Compound; Space group; Case; Theory; Closest In···In contact [Å]; Closest In···Cu contact [Å]; Closest In···Al contact [Å]; Closest Cu···Cu contact [Å]; Closest Cu···Al contact [Å]; Closest Al···Al contact [Å]
copper dialuminide; I4/mcm, #140; randomly distributed substitutional In on Al sites, 6.2 defects per 100 lattice sites, i.e. 9% of the Al sublattice; PBEsol; 2.89; 2.60; 2.77; 2.40; 2.48; 2.66